Computed values

Task: estimate the ωB97M-V/SMD//B3LYP-D4 with 12 explicit outer waters result for [TeO(C2O4)(OH)3]⁻ dissolved in water (octahedral, singlet, ligand bound by 2 carboxyl O; ligand, in any protonation state: oxalate).
Answer: summed IAO partial charge of the outer waters -0.10 e

Q: What does GGA-PBEsol give for Zn substituting for Ni at the Σ5 (310)[001] symmetric tilt grain boundary in CsCl-type NiAl (one solute atom per 0.78 nm²) (remark: not checked against measurements)?
A: The Δ(2γ_int) per solute atom in the Rice-Wang model, solute at its most stable site on either fracture surface (negative = embrittling) is -1.10 eV.

Q: What does r²SCAN give for the (0001) surface of Si3N4 (P63/m) (β-Si3N4-type structure, 17.4 Å slab, relaxed in the 1×1 cell, cut between atomic planes 1.45 Å apart, with Si and N outermost on both sides, on one of the slab's two faces, for the Si atom 0.61 Å below the outermost atom) (remark: may depend on the slab's thickness)?
A: The outward displacement from the ideal bulk position is -0.13 Å, the lateral displacement from the bulk site (the lower of its 2 distinct values) is 0.64 Å, the lateral displacement from the bulk site (the higher of its 2 distinct values) is 0.65 Å, the Bader effective charge Q is 3.04 e and the closest Si-N contact is 1.678 Å.

Q: What does r²SCAN give for Pt on Ir's site at the coherent twin boundary on (111) in Ir (iridium) (Fm-3m, #225) (remark: this method missed its lab check)?
A: The Δγ per 1% of sites (dilute random solution estimate) is 1.1 mJ/m².

Task: estimate the PBE0-D3(BJ)//ωB97X-D3(BJ) result for the gas-phase dissociation SiMe(NMe2)2 → SiMe(NMe2) + NMe2 (remark: not checked against measurements).
Answer: bond dissociation energy (BDE) at 0 K 2.27 eV

Task: estimate the PBEsol ΔSCF on r²SCAN+rVV10 geometries result for a Hf atom (in Cl3H2HfO3Zr; bonded to 2 O and 3 Cl) of the adsorbed product of the step Zr-O-H* + HfCl4 → Zr-O-HfCl3* + HCl (earlier: ZrCl4 binds at O-H and loses Cl as HCl, then H2O replaces the grafted group's Cl with OH, releasing HCl (three times)) on (101) surface of α-cristobalite SiO2 with a single-silanol density of 4.9 nm⁻² (θ = 0.61 nm⁻²) (remark: not checked against measurements; the product may have lower forms; less sure for a transition metal in a compound).
Answer: Hf 4f7/2 core-level shift with respect to Hf bound to 4 Cl atoms in gaseous HfCl4 -1.27 eV

Q: What does harmonic transition-state theory on RPBE//rev-vdW-DF2 give for Cp(ads) + O(ads) → cyclo[CCHCHCHCH](ads) + OH(ads) on the Mo(321) surface?
A: The log10 of the forward rate coefficient in s⁻¹ per surface site at 200 °C, for unit coverages of the reactants is 2.3, the log10 of the forward rate coefficient in s⁻¹ per surface site at 300 °C, for unit coverages of the reactants is 4.1, the log10 of the forward rate coefficient in s⁻¹ per surface site at 400 °C, for unit coverages of the reactants is 5.4 and the log10 of the reverse rate constant in s⁻¹ at 300 °C, per site at unit coverages is 7.5.

Q: What does r²SCAN give for YPtAs (P63/mmc) (r2SCAN structure)?
A: The ballistic conductance per unit area across the (0001) plane is 0.292 ×10¹⁵ S/m², the ballistic conductance per unit area across the (10-10) plane is 0.193 ×10¹⁵ S/m², the ballistic conductance per unit area across the (11-20) plane is 0.188 ×10¹⁵ S/m² and the ballistic conductance per unit area across the (10-11) plane is 0.205 ×10¹⁵ S/m².